[r2SCAN meta-GGA] Ga₄LuV₂ [I4/mmm]: bulk modulus B = 129 GPa